DFT results

According to HSE06 on r2SCAN geometries, an O atom (bonded to 2 In, 1 Ga and 1 Zn; 3.90 Å from the defect) at an O vacancy (charge +2; the missing O was bonded to 2 Ga and 1 Zn; nearest metals Ga at 1.8 Å, Zn at 2.0 Å, Ga at 2.1 Å, Ga at 3.3 Å and Ga at 3.7 Å) in a-InGaZnO4 at a low density of 5.53 g/cm³ (remark: such values missed their lab check; a learned potential made the glass) has a C_Q (e²qQ/h) of ¹⁷O of 2.14 MHz.

At the HSE06 on r2SCAN geometries level, an O atom (bonded to 1 In, 1 Ga and 2 Zn; to 1 In, 1 Ga and 1 Zn without the defect; 3.52 Å from the defect) at an O vacancy (charge +2; the missing O was bonded to 1 In and 3 Zn; nearest metals Zn at 2.0 Å, Zn at 2.0 Å, Zn at 2.3 Å, In at 2.4 Å and In at 3.3 Å) in amorphous In-Ga-Zn-O (In:Ga:Zn = 1:1:2) (remark: such values missed their lab check; a learned potential made the glass; includes a lasting rearrangement of the glass) shows a C_Q (e²qQ/h) of ¹⁷O of 3.64 MHz.

At the HSE06 on r2SCAN geometries level, an O atom (bonded to 2 In, 1 Ga and 1 Zn; 3.22 Å from the defect) at interstitial H (charge -1; as H on metal; nearest metals In at 1.9 Å, Zn at 1.9 Å, Zn at 3.0 Å, In at 3.1 Å and In at 3.3 Å) in amorphous In-Ga-Zn oxide (In:Ga:Zn = 5:1:6) (remark: such values missed their lab check; a learned potential made the glass; usually not the lowest form at this charge) shows a C_Q (e²qQ/h) of ¹⁷O of -3.15 MHz.

According to r2SCAN with semicore states, an O atom (bonded to 1 In and 3 Zn at 1.93 to 2.11 Å) in amorphous In-Zn oxide (In:Zn = 1:3) (defect-free, quenched sample 1) (remark: such values missed their lab check; a learned potential made the glass) has a C_Q (e²qQ/h) of ¹⁷O of 4.50 MHz.

At the r2SCAN meta-GGA level, an O atom (bonded to 2 In and 1 Ga; to 1 In and 2 Ga without the defect; 1.82 Å from the defect) at interstitial H (charge -1; as a hydroxyl; nearest metals Zn at 2.6 Å, In at 2.7 Å, In at 2.8 Å, In at 3.0 Å and Ga at 3.2 Å) in amorphous In-Ga-Zn-O (In:Ga:Zn = 2:2:1) (remark: such values missed their lab check; a learned potential made the glass; metals trap two of the electrons, and in HSE06 such forms are almost never as stable as charge +1; includes a lasting rearrangement of the glass) shows a C_Q (e²qQ/h) of ¹⁷O of -1.96 MHz and an EFG asymmetry parameter η of 0.56.

At the r2SCAN meta-GGA level, an O atom (bonded to 1 In, 1 Ga and 2 Zn; 2.99 Å from the defect) at interstitial H (charge -1; as H on metal; nearest metals Zn at 1.6 Å, Zn at 1.9 Å, Zn at 2.8 Å, Zn at 3.0 Å and In at 3.1 Å) in amorphous In-Ga-Zn-O (In:Ga:Zn = 2:1:3) (remark: such values missed their lab check; a learned potential made the glass; the structure isn't a minimum in HSE06; usually not the lowest form at this charge) shows a C_Q (e²qQ/h) of ¹⁷O of -3.70 MHz and an EFG asymmetry parameter η of 0.79.

At the HSE06 on r2SCAN geometries level, an O atom (bonded to 3 In and 1 Zn; 3.93 Å from the defect) at an O vacancy holding one H (charge +1; as H on metal; the missing O was bonded to 4 In; nearest metals In at 2.1 Å, In at 2.3 Å, In at 2.3 Å, In at 2.5 Å and Ga at 3.5 Å) in amorphous In-Ga-Zn-O (In:Ga:Zn = 3:1:2) (remark: such values missed their lab check; a learned potential made the glass) shows a C_Q (e²qQ/h) of ¹⁷O of -3.37 MHz.

At the LAK on r2SCAN geometries level, an O atom (bonded to 1 In, 1 Ga and 2 Zn; 3.84 Å from the defect) at interstitial H (charge -1; as a hydroxyl; nearest metals Zn at 2.4 Å, Ga at 2.5 Å, Zn at 3.0 Å, In at 3.2 Å and Ga at 3.3 Å) in amorphous In-Ga-Zn oxide (In:Ga:Zn = 4:2:3) (remark: such values missed their lab check; a learned potential made the glass; it may ionize in a larger cell; metals trap two of the electrons, and in HSE06 such forms are almost never as stable as charge +1; includes a lasting rearrangement of the glass) shows a C_Q (e²qQ/h) of ¹⁷O of 1.59 MHz.